Computed values

Rh(111) in contact with LiTaO$_{3}$(11−20) by r²SCAN+rVV10 → interface spacing 1.74 Å